Calculated properties

Calculations on the aqueous cleavage of the Si-O bond of SiH(OH)2-OSiH3 (a cluster model of hydrogen silsesquioxane) by H3PO4 (3 further explicit waters, etchant at 1 mol/L, associative path) with ωB97M-V/SMD//B3LYP-D4 (remark: this method missed its lab check) yield a Gibbs free energy change from the separated reactants to the product complex at 25 °C of 29.9 kJ mol⁻¹.